Task: estimate the PBE result for Mg4SiGe (P4/mmm) (remark: doubtful: it includes the strain energy of another functional's geometry).
Answer: energy of mixing from Mg2Si and Mg2Ge in the Fm-3m structure 0.27 meV/atom